- Rb2La2PaS6 in C2/m: r2SCAN+rVV10 nearest neighbours (Pa–S) 2.74 Å, nearest neighbours (La–S) 2.88 Å, nearest neighbours (Rb–S) 3.36 Å
- NiSbP in P21/c: r2SCAN meta-GGA permittivity at 633 nm (ε1) 9.8, permittivity at 633 nm (ε2) 34